We ran PBEsol on r2SCAN geometries on dissolved Hf in Ni<sub>3</sub>Si in Pm-3m (rich limits from the elemental reference phases or the onset of spontaneous vacancy formation, neglecting secondary compound phases) (remark: the same calculation in r2SCAN missed its lab check; this route is in doubt) and found that its equilibrium activation energy Q for diffusion via Ni vacancies in the Ni-rich limit, measured from its lowest-energy site is 4.67 eV and its equilibrium activation energy Q for diffusion via Ni vacancies in the Si-rich limit, measured from its lowest-energy site is 1.71 eV. When dissolved La in Ni<sub>2</sub>Al<sub>3</sub> in P-3m1 (rich limits from the elemental reference phases or the onset of spontaneous vacancy formation, neglecting secondary compound phases) is calculated with RPBE on r2SCAN geometries (remark: the same calculation in r2SCAN missed its lab check; this route is in doubt), the equilibrium activation energy Q for diffusion via Ni vacancies in the Ni-rich limit, measured from its lowest-energy site is 5.07 eV, the equilibrium activation energy Q for diffusion via Al vacancies in the Ni-rich limit, measured from its lowest-energy site is 1.51 eV, the equilibrium activation energy Q for diffusion via Ni vacancies in the Al-rich limit, measured from its lowest-energy site is 2.23 eV and the equilibrium activation energy Q for diffusion via Al vacancies in the Al-rich limit, measured from its lowest-energy site is 3.63 eV.